{"formula": "ZnS", "sg": "Cm", "case": "Cu substituting for Zn (site 5 of 5), 1 in 15", "xc": "DFT (r2SCAN)", "remark": "doubtful: the moment doesn't fit the electron count, so bands are partly filled on this k-mesh", "total spin moment ms of the cell [μB]": 0.715, "largest single-site spin moment (m_max) [μB]": 0.244}
{"formula": "orthorhombic SrHfO3(001) surface", "sg": "Pnma, #62", "case": "8.6 Å thick", "xc": "DFT-PBEsol", "electron affinity (EA) [eV]": 2.22}
{"formula": "monoclinic AgAlSSe(010) surface", "sg": "Cc, #9", "case": "4.1 Å thick", "xc": "DFT-PBEsol", "calculated direct gap Eg,dir [eV]": 2.800}
{"formula": "monoclinic In2Ga2Al3Sb7", "sg": "Cm, #8", "case": "neutral vacancy on the indium sublattice (site 1 of 2), 42-atom simulation cell", "xc": "DFT-PBEsol", "remark": "doubtful: it relaxed to a cell whose proportions differ from the given one's by over 8%", "total spin moment ms of the cell [μB]": 0.668, "largest single-site spin moment (m_max) [μB]": 0.062}